Simulation summary

[r2SCAN+rVV10] CF4 on the α-cristobalite SiO2(101) facet with 4.9 Si–CH3 moieties per nm², molecularly adsorbed at 0.61 per nm² (remark: not checked against measurements): adsorption energy E_ads (negative = exothermic) = -0.20 eV